Within LDA, the (10-10) surface of Ni3Au2CuSn6 (P-3m1) (7.0 Å film) is found to have a density of states within about 0.2 eV of the Fermi level of 0.581 states/eV per atom.

A (112̄0) slab of Cd4 S1 Te4 Zn1 (R3m) (6.6 Å thick layer) was studied in PBEsol, where its ionization potential equals 5.35 eV.

Ag1 Ga1 Mg2 S4 (I4̄2m) was studied in SevenNet-l3i5 (machine-learned potential), where its bulk modulus equals 56 GPa.

CsMgZn3P3 (Pmm2) was studied in r²SCAN0, where its calculated band gap equals 2.18 eV.

Within r²SCAN, a (1 0 0) slab of C1 S3 Y4 (I4/mmm) (10.8 Å thick layer) is found to have a density of states within about 0.2 eV of the Fermi level of 0.291 states/eV per atom.

The neutral point defect Zn_Hg (site 1 of 2) in Cd1 Hg1 Te3 Zn1 (P3m1) (36 atoms per supercell, pure elements as reference) was studied in vdW-DF-cx (remark: doubtful: it includes the strain energy of another functional's geometry), where its formation energy equals -0.36 eV.

Within r²SCAN+rVV10, Ge1 O1 (Imm2) is found to have a calculated smallest direct gap of 2.772 eV.

Within HSE06+D3(BJ), a sheet of Pt4S2Se3Te3 (Cm) (2 layers) (remark: doubtful: this k-mesh is coarse for a metal) is found to have a work function of 4.08 eV.

Within PBEsol, Hf1 Ir3 W1 Zr1 (R3m) is found to have a volume of 16.8 Å³ per atom.

Within PBEsol, the neutral point defect Fᵢ in F6 Mo1 Sr1 (P312) (24 atoms per supercell, pure elements as reference) is found to have a formation energy of -3.01 eV.

A (112̄0) slab of F6 Mn1 Ni1 (R3̄) (9.9 Å thick layer) was studied in HSE06, where its calculated band gap equals 0.46 eV.

Within LDA, As1 Ga1 Hf4 N2 (P6̄m2) (remark: doubtful: it includes the strain energy of another functional's geometry) is found to have a formation energy of -1.55 eV per atom.